RbScZnCl6 [P312] by r2SCAN+rVV10 -> V/N 28.5 Å³ per atom
CdPb3Sn2S6 [Pm] by HSE06 -> V/N 25.8 Å³ per atom
BaLaPd2Sb2 [P-3m1] by HISS -> V/N 27.7 Å³ per atom
Zn6S5Se [C2/m] by PBEsol -> V/N 16.2 Å³ per atom